DFT results

G0W0 with spin-orbit coupling run on Bi6WO12 [R-3] finished: calculated band gap = 3.08 eV
HSE06 run on C₆H₄SBr₂ [P2₁/c] finished: calculated band gap = 3.42 eV
DD-r2SCANH with spin-orbit coupling run on ZnBeSe₂ [I4̄2d] finished: calculated band gap = 3.92 eV
B3LYP run on ScGa₃₁O₄₈ [R3] finished: calculated band gap = 4.68 eV